When La2Ir4Ga3Sb (P-4m2) is calculated with r2SCAN, the La 5d orbital occupancy per atom is 2.0, the lanthanum 5d band centre (filled states only, Fermi level at zero) is -2.88 eV, the La 4f orbital occupancy per atom is 0.2, the lanthanum 4f band centre (filled states only, Fermi level at zero) is -1.84 eV, the Ir 5d orbital occupancy per atom is 8.1 and the iridium 5d band centre (filled states only, Fermi level at zero) is -2.61 eV. When SrSnSiO5 (#15) is calculated with r2SCAN, the O 2p orbital occupancy per atom is 5.2 and the VBM-referenced center of mass of the occupied O 2p partial DOS is -2.12 eV. We ran r2SCAN on Sr2Au4In3Ga (P-4m2) and found that its Au 5d orbital occupancy per atom is 9.6, its gold 5d band centre (filled states only, Fermi level at zero) is -4.86 eV, its In 5s orbital occupancy per atom is 1.4, its indium 5s band centre (filled states only, Fermi level at zero) is -5.63 eV, its In 5p orbital occupancy per atom is 2.5 and its indium 5p band centre (filled states only, Fermi level at zero) is -2.80 eV. When C10H13O11Pr (#2) is calculated with r2SCAN+rVV10, the O 2p orbital occupancy per atom is 4.8 and the VBM-referenced center of mass of the occupied O 2p partial DOS is -3.69 eV. We ran r2SCAN on Nb2NiCu (P4/mmm) and found that its Nb 4d orbital occupancy per atom is 4.4, its niobium 4d band centre (filled states only, Fermi level at zero) is -2.34 eV, its Ni 3d orbital occupancy per atom is 8.8, its nickel 3d band centre (filled states only, Fermi level at zero) is -2.09 eV, its Cu 3d orbital occupancy per atom is 9.6 and its copper 3d band centre (filled states only, Fermi level at zero) is -3.55 eV. We ran r2SCAN+rVV10 on Nd2GeCl2 (P-3m1) and found that its Nd 5d orbital occupancy per atom is 1.9, its Ge 4s orbital occupancy per atom is 1.4, its VBM-referenced center of mass of the occupied Ge 4s partial DOS is -7.43 eV, its Ge 4p orbital occupancy per atom is 3.2, its VBM-referenced center of mass of the occupied Ge 4p partial DOS is -1.06 eV and its Cl 3p orbital occupancy per atom is 5.4. When SnCl4·5H2O (#15) is calculated with r2SCAN+rVV10, the Sn 5s orbital occupancy per atom is 0.9, the VBM-referenced center of mass of the occupied Sn 5s partial DOS is -7.62 eV, the Sn 5p orbital occupancy per atom is 1.1, the VBM-referenced center of mass of the occupied Sn 5p partial DOS is -3.26 eV, the O 2p orbital occupancy per atom is 5.0 and the VBM-referenced center of mass of the occupied O 2p partial DOS is -3.75 eV. When IrPd2Ga8 (#12) is calculated with r2SCAN, the Ga 4p orbital occupancy per atom is 2.0 and the gallium 4p band centre (filled states only, Fermi level at zero) is -4.25 eV. We ran r2SCAN+rVV10 on Ca3NBr3 (P21/m) and found that its N 2p orbital occupancy per atom is 4.9, its VBM-referenced center of mass of the occupied N 2p partial DOS is -0.29 eV, its Br 4p orbital occupancy per atom is 5.7 and its VBM-referenced center of mass of the occupied Br 4p partial DOS is -2.89 eV. We ran r2SCAN+rVV10 on BaCu2P2Se6 (#2) and found that its Ba 5p orbital occupancy per atom is 6.0, its VBM-referenced center of mass of the occupied Ba 5p partial DOS is -13.24 eV, its Cu 3d orbital occupancy per atom is 9.8, its VBM-referenced center of mass of the occupied Cu 3d partial DOS is -1.87 eV, its P 3p orbital occupancy per atom is 3.0 and its Se 4p orbital occupancy per atom is 4.6. We ran r2SCAN+U on inverse trirutile Cr2WO6 (#136) and found that its Cr 3d orbital occupancy per atom is 4.0, its VBM-referenced center of mass of the occupied Cr 3d partial DOS is -2.41 eV, its W 5d orbital occupancy per atom is 2.9, its VBM-referenced center of mass of the occupied W 5d partial DOS is -5.42 eV, its O 2p orbital occupancy per atom is 4.9 and its VBM-referenced center of mass of the occupied O 2p partial DOS is -3.77 eV. We ran r2SCAN+rVV10 on Ba8AuBi5 (#82) and found that its Ba 5p orbital occupancy per atom is 6.0, its VBM-referenced center of mass of the occupied Ba 5p partial DOS is -13.60 eV, its Au 5d orbital occupancy per atom is 9.9, its VBM-referenced center of mass of the occupied Au 5d partial DOS is -3.99 eV, its Bi 6s orbital occupancy per atom is 1.8 and its VBM-referenced center of mass of the occupied Bi 6s partial DOS is -9.39 eV. When CsLiZrCl6 (#163) is calculated with r2SCAN+rVV10, the Cs 5p orbital occupancy per atom is 6.0, the VBM-referenced center of mass of the occupied Cs 5p partial DOS is -5.74 eV, the Zr 4d orbital occupancy per atom is 2.3, the Cl 3p orbital occupancy per atom is 5.5 and the VBM-referenced center of mass of the occupied Cl 3p partial DOS is -1.14 eV. We ran r2SCAN+rVV10 on NH4HCO2 (#7) and found that its C 2p orbital occupancy per atom is 2.0, its VBM-referenced center of mass of the occupied C 2p partial DOS is -5.46 eV, its H 1s orbital occupancy per atom is 0.5, its VBM-referenced center of mass of the occupied H 1s partial DOS is -6.56 eV, its O 2p orbital occupancy per atom is 4.7 and its VBM-referenced center of mass of the occupied O 2p partial DOS is -2.47 eV. We ran r2SCAN on Sm2SiO4Se (#57) and found that its Sm 5d orbital occupancy per atom is 1.3, its VBM-referenced center of mass of the occupied Sm 5d partial DOS is -4.47 eV, its Si 3p orbital occupancy per atom is 0.9, its VBM-referenced center of mass of the occupied Si 3p partial DOS is -6.56 eV, its O 2p orbital occupancy per atom is 5.0 and its VBM-referenced center of mass of the occupied O 2p partial DOS is -4.96 eV. We ran r2SCAN on Sc2TaRh3 (#65) and found that its Sc 3d orbital occupancy per atom is 1.8, its scandium 3d band centre (filled states only, Fermi level at zero) is -2.84 eV, its Ta 5d orbital occupancy per atom is 3.8, its tantalum 5d band centre (filled states only, Fermi level at zero) is -3.43 eV, its Rh 4d orbital occupancy per atom is 8.3 and its rhodium 4d band centre (filled states only, Fermi level at zero) is -3.27 eV. When MgSn2 (#166) is calculated with r2SCAN, the Sn 5s orbital occupancy per atom is 1.6, the tin 5s band centre (filled states only, Fermi level at zero) is -7.37 eV, the Sn 5p orbital occupancy per atom is 3.0 and the tin 5p band centre (filled states only, Fermi level at zero) is -2.99 eV. We ran r2SCAN on Ruddlesden–Popper Li2CaTa2O7 (#62) and found that its Ta 5d orbital occupancy per atom is 2.4, its VBM-referenced center of mass of the occupied Ta 5d partial DOS is -3.50 eV, its O 2p orbital occupancy per atom is 5.0 and its VBM-referenced center of mass of the occupied O 2p partial DOS is -2.01 eV. We ran r2SCAN on Y2FeRu5B2 (#127) and found that its Y 4d orbital occupancy per atom is 2.1, its yttrium 4d band centre (filled states only, Fermi level at zero) is -2.56 eV, its Fe 3d orbital occupancy per atom is 6.4, its iron 3d band centre (filled states only, Fermi level at zero) is -3.18 eV, its Ru 4d orbital occupancy per atom is 7.3 and its ruthenium 4d band centre (filled states only, Fermi level at zero) is -2.25 eV. When LaCe2Cu2Al7 (#166) is calculated with r2SCAN, the La 5d orbital occupancy per atom is 2.3, the lanthanum 5d band centre (filled states only, Fermi level at zero) is -2.27 eV, the La 4f orbital occupancy per atom is 0.2, the lanthanum 4f band centre (filled states only, Fermi level at zero) is -1.77 eV, the Ce 5d orbital occupancy per atom is 2.5 and the cerium 5d band centre (filled states only, Fermi level at zero) is -1.95 eV. When Tl3YI6 (#5) is calculated with r2SCAN+rVV10, the Tl 6s orbital occupancy per atom is 2.0, the VBM-referenced center of mass of the occupied Tl 6s partial DOS is -4.05 eV, the Tl 6p orbital occupancy per atom is 1.0, the Y 4d orbital occupancy per atom is 1.8, the I 5p orbital occupancy per atom is 5.3 and the VBM-referenced center of mass of the occupied I 5p partial DOS is -1.69 eV. We ran r2SCAN on K3AcNb2O8 (#164) and found that its K 3p orbital occupancy per atom is 6.0, its VBM-referenced center of mass of the occupied K 3p partial DOS is -11.78 eV, its Ac 6d orbital occupancy per atom is 1.1, its VBM-referenced center of mass of the occupied Ac 6d partial DOS is -2.09 eV, its Ac 5f orbital occupancy per atom is 0.5 and its VBM-referenced center of mass of the occupied Ac 5f partial DOS is -1.41 eV. When FeCo4Ge (#12) is calculated with r2SCAN, the Ge 4p orbital occupancy per atom is 3.2 and the germanium 4p band centre (filled states only, Fermi level at zero) is -5.00 eV. We ran r2SCAN on Rb2BiNpO6 (Fm-3m) and found that its Np 6d orbital occupancy per atom is 1.8, its VBM-referenced center of mass of the occupied Np 6d partial DOS is -3.36 eV, its Np 5f orbital occupancy per atom is 3.5, its VBM-referenced center of mass of the occupied Np 5f partial DOS is -2.32 eV, its O 2p orbital occupancy per atom is 4.7 and its VBM-referenced center of mass of the occupied O 2p partial DOS is -2.23 eV.